{"compound": "Cs3Sb2(NO3)3F6", "space_group": "C2/c", "method": "r2SCAN", "bulk modulus B [GPa]": 15}
{"compound": "YMnTeO6", "space_group": "C2/c", "method": "r²SCAN+U", "bulk modulus B [GPa]": 151}
{"compound": "ordered FeTe1.5S0.5", "space_group": "Pm", "method": "r2SCAN", "bulk modulus B [GPa]": 42}
{"compound": "Cs3In3(PO4)4", "space_group": "C2/c", "method": "r2SCAN", "bulk modulus B [GPa]": 59}